Computed values

r²SCAN+rVV10 run on Pn-3m Cu2O(110) on F-43m SiC(110) finished: work of separation W_sep = 2.68 J/m^2, shortest interatomic distance across the interface = 1.70 Å, interface dipole Δ = -0.778 eV